Q: What does rev-vdW-DF2 give for the reaction C2H5* → C2H4* + H* on Si-terminated Mo3Si(110) (remark: not checked against measurements)?
A: The reaction energy relative to isolated adsorbed species, without coadsorbate interactions is 0.70 eV.

Task: estimate the PBEsol result for Cu/Ir(111) (single adatom, 3% biaxial tensile strain) (remark: not checked against measurements).
Answer: ΔE_hop, easy direction 0.168 eV

Task: estimate the r2SCAN-D4//ωB97X-D3(BJ) result for gaseous ZrCp(OH)3 (name: (cyclopentadienyl)trihydroxozirconium) (remark: not checked against measurements).
Answer: vertical IP 8.75 eV and adiabatic ionization energy (AIE) 8.04 eV

Task: estimate the r2SCAN + one-dimensional multiphonon theory with HSE06 coupling result for B on Si's site next to interstitial H in beta-Si3N4 in P63/m (net spin 1 μB at charge -1 and 0 μB at charge -2, in a metastable form at charge -1) (remark: it has rearranged away from the named sites; one charge is never the lowest (negative U); the pair isn't bound at some charges; the carrier changes its orbital on the way; from an extrapolated curve; other routes probably dominate; such values missed their lab check badly, and real capture can be far faster).
Answer: hole-capture cross section of the -2 charge state at room temperature, direct multiphonon process 1.5e-14 cm²

Task: estimate the r2SCAN+rVV10 result for the reaction O-H* + (O)2Hf(C5H5)(NMe2)* → (O)3Hf(C5H5)* + HNMe2 (later ligand exchange; following O-H* + HfCp(NMe2)3 → O-Hf(C5H5)(NMe2)2* + HNMe2 and then O-H* + O-Hf(C5H5)(NMe2)2* → (O)2Hf(C5H5)(NMe2)* + HNMe2; the grafted Hf is bonded to two O of the surface) on a-SiO2 surface, OH coverage 4.1 nm⁻² (1.45 nm² cell) (remark: one patch of a glass that a learned potential made).
Answer: ZPE contribution to the activation energy -0.07 eV

Task: estimate the CCSD(T) with measured sublimation enthalpies result for the reaction Rh(cod)Cp(g) + 35/2 HCHO(g) → Rh(s) + 35/2 CO(g) + 13 CH4(g) (cod: 1,5-cyclooctadiene).
Answer: reaction enthalpy at 298 K -12.63 eV

Task: estimate the HSE06 on r2SCAN geometries result for an O atom (neighbours Ga at 1.94 Å (which has 5 O), Ga at 1.97 Å (4 O), Zn at 2.09 Å (3 O), In at 2.20 Å (5 O); 2.48 Å from the defect) at an O vacancy (charge +1; the missing O was bonded to 1 Ga and 3 Zn; nearest metals Zn at 1.8 Å, Zn at 1.8 Å, Zn at 2.1 Å, Ga at 2.7 Å and In at 3.5 Å) in amorphous In-Ga-Zn oxide (In:Ga:Zn = 1:2:1) (remark: not checked against measurements; a learned potential made the glass; it may ionize in a larger cell; this form is never the stable one in HSE06).
Answer: isotropic ¹⁷O hyperfine constant a_iso -44.5 MHz, oxygen-17 principal hyperfine parameter A of smallest magnitude -39.2 MHz, ¹⁷O hyperfine principal value (intermediate in magnitude) -39.3 MHz and largest-magnitude principal value of the ¹⁷O hyperfine tensor -55.0 MHz

Q: What does BEEF-vdW on rev-vdW-DF2 geometries give for an ordered monolayer of the phosphonic acid C2H7O3P (R-PO(OH)2 → RPO3H* + ½ H2, R = ethyl) on Cu(111) (clean surface) (4.55 molecules per nm², 1 per cell) (remark: this kind of calculation missed its lab check; such changes were mostly too negative)?
A: The ΔΦ is -0.97 eV.